Simulation summary

cubic Si8C7Ge (F-43m, no. 216), P replacing C (PC) (site 2 of 2), 1 in 28
functional: DFT-LDA
remark: doubtful
total spin magnetic moment of the cell: 0.000 μ_B
maximum local spin moment: 0.000 μ_B

rhombohedral Al6BP7 (R3m, no. 160), neutral P self-interstitial (P(i)), 42-atom cell
functional: DFT-LDA
remark: doubtful
total spin magnetic moment of the cell: 0.125 μ_B
maximum local spin moment: 0.073 μ_B

monoclinic Li2PbSnS2Se2 (C2, no. 5), As replacing S (AsS), 1 in 8
functional: MS0
total spin magnetic moment of the cell: 0.999 μ_B
maximum local spin moment: 0.289 μ_B

cubic BN (F-43m, no. 216), Mn replacing B (MnB), 1 in 27
functional: mBEEF
total spin magnetic moment of the cell: 4 μ_B

Sc3Co2Ga (P4/mmm), Mn substituting for Co, 1 in 8
functional: r2SCAN meta-GGA
remark: doubtful
total spin magnetic moment of the cell: 6.997 μ_B

rhombohedral KIBr2 (R-3m, no. 166), neutral vacancy on the K sublattice (VK), 28-atom cell
functional: DFT (PBEsol)
remark: doubtful
total spin magnetic moment of the cell: 0.498 μ_B
maximum local spin moment: 0.032 μ_B

trigonal NbCoTe2 (P3m1, no. 156), neutral Co antisite on the Nb site (CoNb), 36-atom cell
functional: r²SCAN+rVV10
total spin magnetic moment of the cell: 4 μ_B
maximum local spin moment: 2.112 μ_B

La3CrAlS7 (P63), As substituting for S (site 1 of 3), 1 in 14
functional: r2SCAN meta-GGA
total spin magnetic moment of the cell: 7 μ_B
maximum local spin moment: 3.265 μ_B

β-BeO, As replacing O (AsO), 1 in 16
functional: r2SCAN meta-GGA
total spin magnetic moment of the cell: 1 μ_B
maximum local spin moment: 0.262 μ_B

monoclinic TiCu3O4 (P2/m, no. 10), neutral vacancy on the Cu sublattice (VCu) (site 3 of 3), 32-atom cell
functional: r²SCAN+D3(BJ)
total spin magnetic moment of the cell: 3 μ_B
maximum local spin moment: 0.737 μ_B

monoclinic YZnGeN3 (Cc, no. 9), neutral vacancy on the N sublattice (VN) (next to 1 Ge, 2 Y and 1 Zn), 36-atom cell
functional: r²SCAN+rVV10
total spin magnetic moment of the cell: 1 μ_B
maximum local spin moment: 0.075 μ_B

ScInAl6N8 (P3m1), neutral N vacancy (site 6 of 8), 64-atom cell
functional: DFT (PBEsol)
remark: doubtful
total spin magnetic moment of the cell: 0.364 μ_B
maximum local spin moment: 0.018 μ_B

tetragonal ScAl4N5 (I-4m2, no. 119), neutral vacancy on the Al sublattice (VAl) (site 1 of 2), 50-atom cell
functional: DFT (PBEsol)
total spin magnetic moment of the cell: 3 μ_B
maximum local spin moment: 0.548 μ_B

hexagonal SrHOI (P63mc, no. 186), S replacing I (SI), 1 in 8
functional: DFT (PBEsol)
remark: doubtful: the moment doesn't fit the electron count, so bands are partly filled on this k-mesh
total spin magnetic moment of the cell: 0.898 μ_B
maximum local spin moment: 0.616 μ_B

ilmenite NiTiO3 (R-3), P substituting for O, 1 in 24
functional: DFT (PBEsol)
remark: not the ground state
total spin magnetic moment of the cell: 13 μ_B
maximum local spin moment: 1.498 μ_B

zinc-blende CdS (F-43m, no. 216), Cr replacing Cd (CrCd), 1 in 16
functional: r2SCAN meta-GGA
total spin magnetic moment of the cell: 4 μ_B
maximum local spin moment: 3.513 μ_B

orthorhombic CaAl2Se4 (Cccm, no. 66), neutral Al self-interstitial (Al(i)), 28-atom cell
functional: optB86b-vdW
remark: doubtful
total spin magnetic moment of the cell: 0.499 μ_B
maximum local spin moment: 0.061 μ_B

monoclinic Sr2FeNbO6 (P21/c, no. 14), neutral Sr antisite on the Nb site (SrNb), 40-atom cell
functional: PBEsol+U
remark: not the ground state
total spin magnetic moment of the cell: 17 μ_B

tetragonal SrTiO3 (I4/mcm), Y substituting for Sr, 1 in 8
functional: r²SCAN+rVV10
remark: doubtful
total spin magnetic moment of the cell: 0.394 μ_B
maximum local spin moment: 0.041 μ_B

monoclinic Mo6MnTe6 (C2/m, no. 12), neutral Te antisite on the Mo site (TeMo) (site 2 of 3), 26-atom cell
functional: HSE12
remark: not the ground state
total spin magnetic moment of the cell: 8 μ_B
maximum local spin moment: 4.630 μ_B

rhombohedral Ba3Mn2CoO9 (R3m, no. 160), neutral vacancy on the Ba sublattice (VBa) (site 2 of 3), 30-atom cell
functional: DFT (PBEsol)
remark: doubtful: the smearing may have much effect on the result
total spin magnetic moment of the cell: 3.842 μ_B

cubic AlVO4 (F-43m, no. 216), Ge replacing Al (Ge(Al)), 25% Ge
functional: r²SCAN+rVV10
total spin magnetic moment of the cell: 1 μ_B
maximum local spin moment: 0.259 μ_B

monoclinic In3GaAl3P7 (Cm, no. 8), neutral vacancy on the P sublattice (VP) (site 3 of 7), 42-atom cell
functional: SOGGA
remark: doubtful: the moment doesn't fit the electron count, so bands are partly filled on this k-mesh
total spin magnetic moment of the cell: 0.875 μ_B
maximum local spin moment: 0.051 μ_B

monoclinic InAlS3 (C2/m, no. 12), neutral Al self-interstitial (Al(i)), 30-atom cell
functional: rVV10
remark: doubtful: the moment doesn't fit the electron count, so bands are partly filled on this k-mesh
total spin magnetic moment of the cell: 0.893 μ_B
maximum local spin moment: 0.089 μ_B